PBEsol on r2SCAN geometries run on W2C [#162], Au-on-W substitution (remark: not checked against measurements) finished: dissolution energy of Au with elemental bulk Au and W as reference states = 2.71 eV
PBEsol on rescaled r2SCAN geometries run on Ta [#136], bound vacancy–boron pair, most stable inequivalent Ta site, B coordinated by 10 Ta, vacancy formation included, B from B2H6 releasing H2 (remark: not checked against measurements) finished: heat of solution without zero-point correction = 0.92 eV, solution energy E_sol with r²SCAN ZPE = 0.53 eV
PBEsol on r2SCAN geometries run on TiTaN2 [#141], Sb-on-N substitution, ordered alloy (remark: not checked against measurements) finished: solution energy of Sb relative to bulk Sb and N2 = 10.35 eV
optB86b-vdW on r2SCAN geometries run on IrO2 [#136], La-on-Ir substitution, chemical potentials bounded by the elemental phases or spontaneous vacancy formation, competing compounds not considered (remark: not checked against measurements) finished: dissolution energy of La from bulk La (Ir-rich) = -3.91 eV, dissolution energy of La from bulk La (O-rich) = -6.75 eV
PBEsol on r2SCAN geometries run on Ni2Al3 [#164], vanadium-on-Ni substitution, chemical potentials bounded by the elemental phases or spontaneous vacancy formation, competing compounds not considered (remark: not checked against measurements) finished: dissolution energy of V from bulk V (Ni-rich) = 3.02 eV, dissolution energy of V from bulk V (Al-rich) = 1.47 eV
PBEsol on r2SCAN geometries run on TaSi2 [#180], Sn-on-Ta substitution, chemical potentials bounded by the elemental phases or spontaneous vacancy formation, competing compounds not considered (remark: not checked against measurements) finished: dissolution energy of Sn from bulk Sn (Ta-rich) = 5.34 eV, dissolution energy of Sn from bulk Sn (Si-rich) = 3.59 eV
r²SCAN run on Ti5Si3 [#193], Fe-on-Ti substitution, most stable of the symmetry-inequivalent sites (remark: not checked against measurements) finished: dissolution energy of Fe with elemental bulk Fe and Ti as reference states = 0.97 eV
optB86b-vdW on r2SCAN geometries run on RhSi [#62], Sc-on-Si substitution (remark: not checked against measurements) finished: dissolution energy of Sc with elemental bulk Sc and Si as reference states = 0.75 eV
PBEsol on r2SCAN geometries run on interstitial Rh impurity in hydrogenated silicon carbonitride dielectric (amorphous SiCN:H, [H] = 21 at.%), charge state q = +2, electron chemical potential at midgap, average over the cells' most stable sites (remark: not checked against measurements; the glass is a bond-switching model; the guest binds to a flaw of the glass in some cells; the glass settled further in some cells; charge or spin leaves the guest in some cells) finished: heat of solution relative to bulk Rh = 2.19 eV, E_sol vs. isolated Rh atom = -4.49 eV
PBEsol on r2SCAN geometries run on Al [Fm-3m], Co on Al's site (remark: not checked against measurements) finished: heat of solution of Co from bulk cobalt = -0.62 eV
PBEsol on r2SCAN geometries run on AuAl2 [#225], Co-on-Au substitution (remark: not checked against measurements) finished: dissolution energy of Co with elemental bulk Co and Au as reference states = 0.27 eV
r2SCAN+rVV10 on r2SCAN geometries run on Co atom inserted into amorphous Ge2As3Se5, charge state q = +3, electron chemical potential at midgap, average over the cells' most stable sites (remark: not checked against measurements; a learned potential made the glass; the guest binds to a flaw of the glass in some cells; charge or spin leaves the guest in some cells) finished: heat of solution relative to bulk Co = 1.99 eV, E_sol vs. isolated Co atom = -2.90 eV
RPBE on r2SCAN geometries run on VN [#187], Cd-on-N substitution, chemical potentials bounded by the elemental phases or spontaneous vacancy formation, competing compounds not considered (remark: not checked against measurements; a structure wasn't relaxed in its final electronic state) finished: dissolution energy of Cd from bulk Cd (V-rich) = 10.21 eV, dissolution energy of Cd from bulk Cd (N-rich) = 12.16 eV
r²SCAN run on Ag atom inserted into amorphous In2O3, charge state q = +1, electron chemical potential at midgap, average over the cells' most stable sites (remark: not checked against measurements; a learned potential made the glass) finished: heat of solution relative to bulk Ag = 0.36 eV, E_sol vs. isolated Ag atom = -2.51 eV
PBEsol on rescaled r2SCAN geometries run on HfB2 [#191], Cl bound to the B vacancy, B vacancy creation plus Cl insertion beside 1 B, chemical potentials set by Cl2 gas and pure boron (remark: not checked against measurements) finished: heat of solution without zero-point correction = 8.59 eV, solution energy E_sol with r²SCAN ZPE = 8.64 eV
PBEsol on r2SCAN geometries run on Hf atom inserted into amorphous Zr41Si11N48, inserted into the largest voids, then relaxed, average over sites (remark: not checked against measurements; a learned potential made the glass; an estimate, as the glass settled further at some sites) finished: heat of solution relative to bulk Hf = -1.15 eV
r2SCAN+rVV10 on rescaled r2SCAN geometries run on NiSi2 [Fm-3m], O trapped at a vacancy of Si, O next to 1 Si and 2 Ni, including the vacancy's formation, O taken from O2 gas, removed Si referred to the pure element (remark: not checked against measurements) finished: heat of solution without zero-point correction = -1.02 eV, solution energy E_sol with r²SCAN ZPE = -1.00 eV
r2SCAN on r2SCAN+rVV10 geometries run on amorphous silicon nitride with excess silicon and 13 at.% incorporated H (SiN:H, simulated as Si52N56H16), one N2 molecule, deepest energy well in a single cell, centered 2.24 Å from the closest atom of the undisturbed matrix, with a closest contact of 2.14 Å between N and H (remark: not checked against measurements; the glass is a bond-switching model; for the intact gas, which may also react with the glass) finished: dissolution energy (referenced to the free gas, negative if favorable) = 0.42 eV
RPBE on r2SCAN geometries run on TaN [#187], Zn-on-N substitution, chemical potentials bounded by the elemental phases or spontaneous vacancy formation, competing compounds not considered (remark: not checked against measurements; may not be converged with the cell's size) finished: dissolution energy of Zn from bulk Zn (Ta-rich) = 6.64 eV, dissolution energy of Zn from bulk Zn (N-rich) = 8.53 eV
r²SCAN run on Ta atom inserted into amorphous W4N, inserted into the largest voids, then relaxed, average over sites (remark: not checked against measurements; a learned potential made the glass) finished: heat of solution relative to bulk Ta = 0.35 eV
HSE06 on r2SCAN geometries run on interstitial Sn atom in phosphosilicate glass with P/Si ratio 1/8, charge state q = +3, electron chemical potential at midgap, average over the cells' most stable sites (remark: not checked against measurements; the glass is a bond-switching model; charge or spin leaves the guest in some cells) finished: E_sol vs. isolated Sn atom = 2.64 eV
RPBE on rescaled r2SCAN geometries run on RuTi [#221], F bound to the Ti vacancy, F neighbors: 1 Ru + 4 Ti, one Ru relocated (Ru site → Ti site), incl. vacancy formation energy, μ(F) from HF (reactant) and H2 (product), μ(Ti) from elemental Ti (remark: not checked against measurements) finished: heat of solution without zero-point correction = 5.03 eV, solution energy E_sol with r²SCAN ZPE = 4.97 eV
optB86b-vdW on r2SCAN geometries run on Ni2Si [Pnma], Ca on Ni's site, the lowest of the inequivalent sites (remark: not checked against measurements) finished: dissolution energy of Ca with elemental bulk Ca and Ni as reference states = 2.32 eV
RPBE on r2SCAN geometries run on Nb atom inserted into amorphous Ta39Al14N47, inserted into the largest voids, then relaxed, average over sites (remark: not checked against measurements; a learned potential made the glass) finished: heat of solution relative to bulk Nb = 1.13 eV
PBEsol on r2SCAN geometries run on added rhodium atom in amorphous SiO2 of low density, for q = 0, averaged over cells with only the lowest-energy site of each counted (remark: not checked against measurements; the glass is a bond-switching model) finished: heat of solution relative to bulk Rh = 4.30 eV, E_sol vs. isolated Rh atom = -2.37 eV
PBE0-D3(BJ) on r2SCAN+rVV10 geometries run on amorphous SiO2 of ordinary density, built by bond switching, one Cl2 molecule, at one cell's lowest site, centred 3.42 Å from the nearest atom of the undisturbed glass, closest contact Cl to O 3.04 Å (remark: not checked against measurements; the glass is a bond-switching model) finished: dissolution energy (referenced to the free gas, negative if favorable) = -0.58 eV
r²SCAN run on TiSi2 [#63], Ru-on-Ti substitution, chemical potentials bounded by the elemental phases or spontaneous vacancy formation, competing compounds not considered (remark: not checked against measurements) finished: dissolution energy of Ru from bulk Ru (Ti-rich) = 1.76 eV, dissolution energy of Ru from bulk Ru (Si-rich) = 0.35 eV
RPBE on r2SCAN geometries run on Au atom inserted into amorphous Zr41Si11N48, inserted into the largest voids, then relaxed, average over sites (remark: not checked against measurements; a learned potential made the glass) finished: heat of solution relative to bulk Au = 0.53 eV
r²SCAN run on RuSi [#221], K-on-Si substitution, chemical potentials bounded by the elemental phases or spontaneous vacancy formation, competing compounds not considered (remark: not checked against measurements; may not be converged with the cell's size) finished: dissolution energy of K from bulk K (Ru-rich) = 4.49 eV, dissolution energy of K from bulk K (Si-rich) = 4.76 eV
r²SCAN run on NbAl3 [I4/mmm], S trapped at a vacancy of Al, the lowest of the inequivalent Al sites, S next to 4 Nb and 8 Al, including the vacancy's formation, S taken from H2S with release of H2, removed Al referred to the pure element (remark: not checked against measurements) finished: heat of solution without zero-point correction = 2.06 eV, zero-point-corrected energy of solution ΔE_sol = 1.97 eV
RPBE on r2SCAN geometries run on Ga atom inserted into amorphous TiN, inserted into the largest voids, then relaxed, average over sites (remark: not checked against measurements; a learned potential made the glass; an estimate, as the glass settled further at some sites; the glass settled further at some sites) finished: heat of solution relative to bulk Ga = 1.55 eV
PBEsol on r2SCAN geometries run on Mo2C [#60], Rh-on-C substitution (remark: not checked against measurements) finished: dissolution energy of Rh with bulk Rh and diamond as reference states = 5.08 eV